Calculated properties

a film of TaN(10-10) (P-62m) on cubic InSb(110) was studied in r2SCAN+rVV10 with HSE06 band edges (remark: this method failed a lab check: a barrier's change between two metals on one substrate), where its Schottky barrier height for electrons equals -0.14 eV and its Schottky barrier height for holes equals 0.20 eV.
Holes in Ca3CoScO6 (R-3c) was studied in HSE06 with spin–orbit coupling, where its absolute Seebeck coefficient S(T = 300 K) at doping level N = 1e+18 cm⁻³ equals 633 μV/K, its absolute Seebeck coefficient S(T = 300 K) at doping level N = 1e+19 cm⁻³ equals 435 μV/K, its absolute Seebeck coefficient S(T = 300 K) at doping level N = 1e+20 cm⁻³ equals 244 μV/K and its absolute Seebeck coefficient S(T = 300 K) at doping level N = 1e+21 cm⁻³ equals 94 μV/K.
VTe (P4/nmm) was studied in r²SCAN, where its asymptotic Curie temperature equals -916 K. As measured, VTe (phase not stated) has a Curie-Weiss temperature of 0 K.
Holes in Sr(OH)Cl·4H2O (P-1) was studied in HSE06 with spin–orbit coupling (remark: The holes are so heavy that they may hop rather than move in bands, which the calculation assumes), where its maximum PF/τ at 300 K equals 6.6 ×10¹⁰ W/(m K² s), its maximum PF/τ at 600 K equals 6.1 ×10¹⁰ W/(m K² s) and its maximum PF/τ at 900 K equals 5.9 ×10¹⁰ W/(m K² s).